Calculated properties

Crystal	Symmetry	System	Method	⟨d_NN⟩ [Å]	Mean P-site bond distance (CN = 14) [Å]
tetragonal Ba2 H1 P1	#129	in the Ba2AsH lattice	HSE	2.767	3.634